Simulation summary

With r2SCAN+SOC, we obtain for Au2 Sb1 Sr2 (P4/mbm, tetragonal) a formation energy from the elements of -0.84 eV/atom.